Simulation summary

Within HSE12, the (010) surface of HfPd6Zn5 [Cmmm] (12.0 Å film) is found to have a calculated electronic band gap of 0.00 eV.
the Ag₈In (100) surface [I4/mmm, #139] (8.7 Å thick layer) was studied in HSEsol, where its calculated electronic band gap equals 0.00 eV.
Within HSE06+D3(BJ), HfZr₂S₂Se₄ [Cm, #8] (remark: doubtful) is found to have an electron band mass of 0.55 m0.
Within DFT (LDA), YCu4Al2 [I4/mmm] (remark: doubtful: it includes the strain energy of another functional's geometry) is found to have a heat of formation of -0.36 eV per atom.
the CaHgO₂ (112̄0) surface [P6₃/mmc, #194] (5.3 Å thick layer) was studied in MACE-MPA-0 (machine-learned potential), where its surface formation energy equals 0.62 J/m2.
Ge₂SnTe₄ [C2/m, #12] was studied in hybrid DFT (HSE06) (remark: doubtful: it includes the strain energy of another functional's geometry), where its heat of formation equals -0.06 eV per atom.
Sr₂CaPd₃Sb₄ [P4̄m2, #115] was studied in HSE03, where its average DOS within approximately ±0.4 eV of the Fermi level equals 0.380 states/eV per atom.
Within r2SCAN+D4, the ordered AlP₀.₈As₀.₂ (010) surface [Cm, #8] (7.8 Å thick layer) is found to have an ionisation energy of 5.94 eV.